| Compound | Theory | Remark | Energy change on moving the defect from bulk RuAl to the boundary (negative if energetically favourable) [eV] |
|---|---|---|---|
| V_Ru migration along the CsCl-type RuAl Σ3(112)[1-10] STGB | RPBE | not checked against measurements | -0.17 |